Computed values

We ran hybrid DFT (HSE06) on Mg on Ga's site with added H near the interface of Si3N4 on the polar faces of GaN (in the GaN, 5.9 Å away from interface 1 with Si3N4, gallium face (0001)) (remark: one site in one model; shallow levels aren't counted) and found that its lowest-energy charge state over the entire GaN bandgap is 0.00 e.

We ran DFT (r2SCAN) on an N-vacancy defect near the interface of pseudomorphically strained Al0.5Ga0.5N on GaN(0001) (6.1 Å into the Al0.5Ga0.5N from interface 1, the Ga-face (0001) of GaN against Al0.5Ga0.5N, site bonded to 2 Al + 2 Ga) (remark: one site in one model; shallow levels aren't counted) and found that its lowest-energy charge state over the entire GaN bandgap is 1 e.

When interstitial H near the SiO2/GaN(1-100) interface (distance to interface 1 = 2.1 Å, in a-SiO2, CN(O) = 1 at q = +1, CN(Ga) = 1 at q = -1) is calculated with hybrid DFT (HSE06) (remark: one site in one model; shallow levels aren't counted), the lowest-energy charge state over the entire GaN bandgap is 1 e.

We ran hybrid DFT (HSE06) on a Ga dangling bond (backed by three N) with added H near the interface of HfO2 on GaN(0001) (0.7 Å into the GaN from interface 1, the Ga face, (0001), of GaN against HfO2) (remark: one site in one model; shallow levels aren't counted; a lower structure may be missing; a form with H as a separate proton is probably lower) and found that its lowest-energy charge state over the entire GaN bandgap is 0.00 e.

When an N dangling bond (backed by three Ga) with O in place of the N near the interface of Al2SiO5 on GaN(0001) (1.3 Å into the GaN from interface 2, the N face, (000-1), of GaN against Al2SiO5) is calculated with HISS (remark: one site in one model; shallow levels aren't counted), the lowest-energy charge state over the entire GaN bandgap is 0.00 e.